With r2SCAN molecular dynamics, we obtain for one impact of a neutral 50 eV Kr atom on fluorinated (-111) facet of m-HfO2 carrying 18.3 F per nm² (perpendicular impact on a slab at 0 K, lateral offsets of 1.14 Å from F lying 1.0 Å above the uppermost host atom and 1.30 Å from Hf lying 0.5 Å below it, depth positive below that atom) (remark: one trajectory, not a mean) a projectile kinetic energy at 1.2 fs of 50.02 eV, a projectile kinetic energy at 7.3 fs of 49.90 eV, a projectile kinetic energy at 13.4 fs of 48.61 eV, a projectile kinetic energy at 19.6 fs of 42.87 eV, a projectile kinetic energy at 26.4 fs of 34.88 eV and a projectile kinetic energy at 34.1 fs of 25.19 eV.
Calculations on one impact of a neutral 25 eV O atom on β-Si3N4(0001), bare and reconstructed (perpendicular incidence, aimed at a spot 0.1 Å from the uppermost Si, trajectory missing an Si 0.6 Å below the top by 0.10 Å and an N at the top by 1.66 Å, substrate temperature 0 K, depths below the highest host atom, negative above it) with r2SCAN molecular dynamics (remark: one trajectory, not a mean) yield a projectile kinetic energy at 0.5 fs of 25.11 eV, a projectile kinetic energy at 4.1 fs of 25.26 eV, a projectile kinetic energy at 7.7 fs of 25.68 eV, a projectile kinetic energy at 11.3 fs of 24.93 eV, a projectile kinetic energy at 14.9 fs of 3.41 eV and a projectile kinetic energy at 18.8 fs of 3.49 eV.
With r2SCAN molecular dynamics, we obtain for one impact of a neutral 75 eV Ar atom on Si(100)-(2×1):Cl with one Cl per dimer Si atom (normal incidence at 0 K, aimed 0.1 Å off the highest Si, the path missing an Cl 1.9 Å above the top by 0.75 Å and a top-level Si by 0.10 Å, z measured downward from the host's highest atom, negative above it) (remark: one trajectory, not a mean) a projectile kinetic energy at 0.7 fs of 75.01 eV, a projectile kinetic energy at 4.1 fs of 74.93 eV, a projectile kinetic energy at 7.5 fs of 73.90 eV, a projectile kinetic energy at 11 fs of 67.54 eV, a projectile kinetic energy at 14.8 fs of 47.07 eV and a projectile kinetic energy at 15.7 fs of 41.59 eV.
Calculations on one impact of a neutral 25 eV Ne atom on pristine tungsten (110) surface (impact along the surface normal, target point offset 0.1 Å from the highest W, initial lateral distances 0.10 Å to top W and 1.48 Å to subsurface W (2.1 Å deep), substrate temperature 0 K, depths referenced to the highest host atom, positive inward) with r2SCAN molecular dynamics (remark: one trajectory, not a mean) yield a projectile kinetic energy at 27.3 fs of 16.76 eV, a projectile kinetic energy at 32.4 fs of 17.28 eV and a projectile kinetic energy at 37.4 fs of 17.35 eV.
Calculations on one impact of a neutral 25 eV Cl atom on pristine ruthenium (0001) surface (perpendicular impact on a slab at 0 K, lateral offsets of 0.77 Å from an uppermost Ru and 1.30 Å from Ru lying 2.0 Å below the top, depth positive below the highest host atom) with r2SCAN molecular dynamics (remark: one trajectory, not a mean) yield a projectile kinetic energy at 32.3 fs of 9.57 eV, a projectile kinetic energy at 40.8 fs of 11.84 eV, a projectile kinetic energy at 48.3 fs of 13.54 eV, a projectile kinetic energy at 55.7 fs of 13.21 eV, a projectile kinetic energy at 63.2 fs of 12.62 eV and a projectile kinetic energy at 70.9 fs of 12.03 eV.
With r2SCAN molecular dynamics, we obtain for one impact of a neutral 25 eV Cl atom on amorphous SiO2 with 1.4 free OH groups per nm² (0° off-normal, 0 K slab, initial line of flight 0.34 Å from O (z = 0.6 Å) and 1.46 Å from Si (z = 1.2 Å), depth z positive into the slab from the outermost host atom) (remark: one trajectory, not a mean; a learned potential made the glass) a projectile kinetic energy at 37.7 fs of 3.39 eV, a projectile kinetic energy at 53.5 fs of 2.51 eV, a projectile kinetic energy at 95.8 fs of 0.93 eV, a projectile kinetic energy at 170 fs of 0.38 eV, a projectile kinetic energy at 207.2 fs of 0.60 eV and a projectile kinetic energy at 265.7 fs of 0.90 eV.
With r2SCAN molecular dynamics, we obtain for one impact of a neutral 35 eV Ar atom on GaN(0001), with three Cl for every four top Ga atoms (incident along the normal, on a line that passes 1.42 Å from Cl 1.8 Å above the top and 0.16 Å from Ga 0.1 Å below the top, slab at 0 K, at the moment of the greatest force on the projectile) (remark: the total energy wasn't well conserved; one trajectory, not a mean) a kinetic energy E_kin of the bombarding particle of 10.80 eV.
With r2SCAN molecular dynamics, we obtain for one impact of a neutral 35 eV Ar atom on one-layer-thick 2D WSe2 (perpendicular incidence, nominal impact point 0.1 Å from the midpoint of the top layer's widest interatomic gap, incidence axis 1.81 and 1.94 Å from Se atoms in that layer, T_s = 0 K, depth zero at the host's topmost atom and increasing into the bulk) (remark: one trajectory, not a mean) a projectile kinetic energy at 1 fs of 35.02 eV, a projectile kinetic energy at 6 fs of 34.90 eV, a projectile kinetic energy at 11 fs of 34.08 eV, a projectile kinetic energy at 16.2 fs of 30.94 eV, a projectile kinetic energy at 21.7 fs of 23.52 eV and a projectile kinetic energy at 22.9 fs of 21.61 eV.